{"compound": "the aqueous cleavage of the Ge-O bond of Ge(OH)2F-OSiH3 (a cluster model of SiGe's oxide) by H3PO4", "system": "3 further explicit waters, etchant at 1 mol/L, associative path", "method": "ωB97M-V/C-PCM//B3LYP-D4", "remark": "this method missed its lab check", "G_rel of the reactant complex (RC) at 25 °C, with the infinitely separated reactants set to zero [kJ mol⁻¹]": 15.3, "ΔG‡(TS1) vs. separated reactants (Ge–O formation, 25 °C) [kJ mol⁻¹]": 15.4, "G(first intermediate, adduct) − G(separated reactants) at 25 °C [kJ mol⁻¹]": -4.2, "Gibbs free energy of the second transition state (H transfer) relative to the separated reactants at 25 °C [kJ mol⁻¹]": 16.2, "free energy of intermediate 2 (an adduct) with respect to the isolated reactants at 25 °C [kJ mol⁻¹]": 14.3, "G(TS3, Ge-O breaking) − ΣG(isolated reactants) at 25 °C [kJ mol⁻¹]": 51.3}
{"compound": "amorphous phase of In-Ga-Zn-O with 2:1:2 cation stoichiometry", "system": "In atom (bonded to 5 O and 1 H; to 6 O without the defect; 1.81 Å from the defect) at interstitial H (charge -1; as H on metal; nearest metals Zn at 1.7 Å, In at 1.8 Å, In at 2.4 Å, In at 3.1 Å and Zn at 3.6 Å)", "method": "r²SCAN", "remark": "not checked against measurements; a learned potential made the glass; usually not the lowest form at this charge; without the cell's charged background, about 0.2 eV higher per unit of positive charge; with the core hole its sign may differ", "initial-state contribution to the In 1s binding energy shift from the average over In atoms in the defect-free film [eV]": -0.14, "initial-state indium 1s core-electron binding energy minus that of the same atom without the defect [eV]": 0.25}
{"compound": "the reaction Al(CH3CH(CH2)CH3)3I* → Al(CH3CH(CH2)CH3)2I* + CH3CH(CH2)CH3* on Al-terminated γ-TiAl(110)", "method": "optB88-vdW//rev-vdW-DF2", "remark": "this method puts whole depositions too far uphill", "reaction energy with each species adsorbed separately [eV]": -0.16}
{"compound": "amorphous In-Ga mixed oxide with a molar In-to-Ga ratio of 3:1", "system": "O atom (neighbours Ga at 1.83 Å (which has 4 O), In at 2.09 Å (5 O), In at 2.15 Å (5 O); 3.02 Å from the defect) at an O vacancy (charge 0; the missing O was bonded to 3 In and 1 Ga; nearest metals Ga at 1.5 Å, In at 1.8 Å, In at 2.4 Å, In at 3.3 Å and Ga at 3.3 Å)", "method": "r²SCAN", "remark": "not checked against measurements; a learned potential made the glass; with the core hole its sign may differ", "initial-state contribution to the O 1s binding energy shift from the average over O atoms in the defect-free film [eV]": -0.16, "initial-state oxygen 1s core-electron binding energy minus that of the same atom without the defect [eV]": -0.68}
{"compound": "Cl at the Σ13(431)[-111] symmetric tilt GB in bcc Mo", "system": "interstitial, 3.95 solute atoms per nm²", "method": "PBEsol + Landauer transport", "remark": "the same calculation in r2SCAN missed its lab check on pure metals' clean boundaries; may not be converged", "solute contribution to the specific grain boundary resistance [fΩ m²]": 0.281, "RA [fΩ m²]": 1.05, "electron reflection coefficient R (mean) [%]": 56.3, "ballistic Landauer conductance per unit area [×10¹⁵ S/m²]": 0.5353}
{"compound": "isolated neutral Nb–Ag diatomic system", "system": "lowest electronic state found, head-on collision, by centre-of-mass energy", "method": "scalar-relativistic PBE0", "remark": "not checked against measurements", "distance of closest approach at 1 eV [angstrom]": 2.061, "distance of closest approach at 3 eV [angstrom]": 1.919, "distance of closest approach at 10 eV [angstrom]": 1.684, "distance of closest approach at 30 eV [angstrom]": 1.433, "distance of closest approach at 100 eV [angstrom]": 1.154, "distance of closest approach at 300 eV [angstrom]": 0.919}
{"compound": "polar orthorhombic (Pca21) ZrO2 with Sr on 3.12% of the cation sites and compensating vacancies on 1.56% of the O sites", "system": "(111) film at -1% biaxial strain, one quasi-random Zr31SrO63 cell", "method": "r2SCAN+rVV10", "Bader charge of Sr (average) [e]": 1.59, "Bader charge of Zr (average) [e]": 2.68, "Bader charge of O (average) [e]": -1.35}
{"compound": "Si–Cl bond-breaking reaction in water between NH3 and the Si(SiH3)3–Cl cluster model of halogen-etched Si", "system": "3 further explicit waters, etchant at 1 mol/L, associative path", "method": "ωB97M-V/C-PCM//B3LYP-D4", "remark": "this method missed its lab check; the change with temperature is unreliable; rough, as its top isn't a saddle", "log10 k (Eyring, per bond, k in s⁻¹, 80 °C, 1 M etchant)": 5.0}